First-principles data

Formula  Symmetry  Case  Method  Vacuum work function [eV]
La-Pt compound LaPt  #225  (110) face, film thickness 8.4 Å  sX-LDA  3.47